Task: estimate the r2SCAN result for a pair made of a substitutional Ga dopant and an interstitial Mn atom (Ga_{Si}–Mnᵢ) in silicon (spin magnetic moments of 5 and 4 μB in charge states +1 and 0, respectively) (remark: the carrier changes its orbital on the way; such barriers missed their lab check, and real ones can be far lower).
Answer: non-radiative electron-capture barrier by Marcus theory, starting from charge state +1 0.23 eV, classical barrier to hole trapping by the defect in charge state 0, from configuration-coordinate curves 0.54 eV and Marcus-theory energy barrier to hole capture, initial charge 0 0.65 eV

Q: What does DD-r²SCAN give for a Cu dopant on a Ti site (CuTi) in tetragonal strontium titanate (spin magnetic moments of 1 and 0 μB in charge states +2 and +1, respectively) (remark: a lower electronic state was found; depends on the cell's size; may include a distortion of the host itself; from an extrapolated curve; such barriers missed their lab check, and real ones can be far lower)?
A: The non-radiative electron-capture barrier by Marcus theory, starting from charge state +2 is 0.61 eV, the classical barrier to hole trapping by the defect in charge state +1, from configuration-coordinate curves is 0.06 eV and the Marcus-theory energy barrier to hole capture, initial charge +1 is 0.08 eV.

Q: What does r2SCAN give for Si on C's site next to interstitial O in 4H-SiC [P63mc] (on the quasi-cubic site of C, net spin 0 μB at charge +2 and 1 μB at charge +1, in a metastable form at charge +2) (remark: one charge is never the lowest (negative U); other motions may carry the capture; such barriers missed their lab check, and real ones can be far lower)?
A: The non-radiative electron-capture barrier by Marcus theory, starting from charge state +2 is 0.06 eV.

Q: What does r2SCAN give for a Te dopant on an O site (TeO) in corundum (alumina) (M_tot = 1 μ_B at q = +3, M_tot = 0 μ_B at q = +2, metastable state at q = +2) (remark: one charge is never the lowest (negative U); such barriers missed their lab check, and real ones can be far lower)?
A: The non-radiative electron-capture barrier by Marcus theory, starting from charge state +3 is 1.41 eV, the classical barrier to hole trapping by the defect in charge state +2, from configuration-coordinate curves is 0.38 eV and the Marcus-theory energy barrier to hole capture, initial charge +2 is 0.31 eV.

Q: What does HISS give for N on Ge's site next to Sn on Ge's site in diamond-cubic Ge [Fd-3m] (net spin 0 μB at charge +1 and 1 μB at charge 0) (remark: such barriers missed their lab check, and real ones can be far lower)?
A: The non-radiative electron-capture barrier by Marcus theory, starting from charge state +1 is 1.41 eV, the classical barrier to hole trapping by the defect in charge state 0, from configuration-coordinate curves is 1.72 eV and the Marcus-theory energy barrier to hole capture, initial charge 0 is 2.20 eV.

Task: estimate the HSE06 result for a pair made of a Sn dopant on a Ga site and a vacant As site (SnGa–VAs) in gallium arsenide (spin magnetic moments of 0 and 1 μB in charge states 0 and -1, respectively) (remark: the same atoms are lower as another defect; other motions may carry the capture; such barriers missed their lab check, and real ones can be far lower).
Answer: Marcus-theory energy barrier to hole capture, initial charge -1 0.31 eV

Q: What does HISS give for a pair made of a C dopant on an O site and a La dopant on a Hf site (CO–LaHf) in monoclinic hafnium oxide (3-fold Hf-coordinated O site, mean distance 2.08 Å, total magnetic moment 1 μB for q = +2 and 2 μB for q = +1, metastable configuration for q = +2) (remark: it has rearranged away from the named sites; one charge is never the lowest (negative U); the host also self-traps holes; such barriers missed their lab check, and real ones can be far lower)?
A: The Marcus-theory energy barrier to hole capture, initial charge +1 is 0.27 eV.

Task: estimate the HISS result for a substitutional Ir dopant (IrC) in cubic diamond (carbon) (spin magnetic moments of 1 and 0 μB in charge states 0 and -1, respectively) (remark: such barriers missed their lab check, and real ones can be far lower).
Answer: non-radiative electron-capture barrier by Marcus theory, starting from charge state 0 1.01 eV